{"compound": "alpha-quartz SiO2", "space_group": "P3221", "system": "P on Si's site, net spin 1 μB at charge 0 and 0 μB at charge -1, in a metastable form at charge -1", "method": "HSE06", "remark": "one charge is never the lowest (negative U); such barriers missed their lab check, and real ones can be far lower", "nonradiative electron capture barrier in the Marcus approximation, charge state 0 before capture [eV]": 0.00, "Marcus barrier for hole capture in charge state -1 [eV]": 1.60}